First-principles data

* CsTi$_{3}$O$_{6}$ (Cm), (010) face: r²SCAN surface energy γ 0.82 J m⁻²
* CsCuTe (Cmcm): r2SCAN+rVV10 mean atomic volume 39.2 Å^3/atom
* KInSb (P$\bar{3}$m1): r2SCAN+rVV10 mass density 4.24 g/cm³, atomization energy per atom 2.45 eV per atom, DOS(E$_{F}$) 0.018 per eV per atom
* gadolinium(III) oxide (Ia$\bar{3}$): r²SCAN (remark: the magnetic order is undecided) largest atomic magnetic moment 6.86 Bohr magnetons, spontaneous magnetization 0.00 T, energy change from FM to the most stable non-FM ordering -5 meV per magnetic atom
* LiBa$_{2}$BiTe (P6$_{3}$/mmc), (10$\bar{1}$1) face: r2SCAN+rVV10 (remark: may be polar) surface energy γ 0.68 J m⁻²
* LuOF (R-3m): HSE theoretical E$_{g}$ 6.94 eV
* BeGaB$_{3}$O$_{7}$ (C222$_{1}$), (210) face: r²SCAN surface energy γ 1.38 J m⁻²
* Tl$_{2}$CuVSe$_{4}$ (P2/c): r²SCAN high-frequency dielectric constant ε$_{∞}$ (r2SCAN) 9.12
* Zr$_{4}$Mn$_{3}$Fe$_{3}$Co$_{2}$ (P$\bar{6}$m2), compare: elements: RPBE electronic band gap from the Hammer–Hansen–Nørskov (RPBE) functional 0.00 eV
* orthorhombic perovskite scandium chromite, (121) face: r²SCAN ionization energy 5.28 eV
* KLiBa$_{7}$Al$_{12}$O$_{24}$Te (R3m): r²SCAN mass density 3.40 g/cm³, atomization energy per atom 5.94 eV per atom
* ZnIn14TcO24 (P-1): HSE theoretical E$_{g}$ 2.16 eV
* orthorhombic ScTaW2C4 (Pnnm): r²SCAN heat of formation -0.47 eV per atom
* GeSi7 (P-43m): HSE theoretical minimum vertical gap between the valence and conduction bands 0.94 eV, theoretical band gap including spin-orbit coupling 0.91 eV
* PbCdTeO$_{6}$ (P312), (0001) face: r2SCAN+rVV10 semi-local DFT ionization potential (IP) 7.89 eV, electron affinity (semilocal DFT) 6.69 eV
* Ba$_{24}$HgHf$_{5}$O$_{34}$(O$_{2}$) (P1), (011) face: r²SCAN (remark: may be polar) surface energy γ 0.79 J m⁻²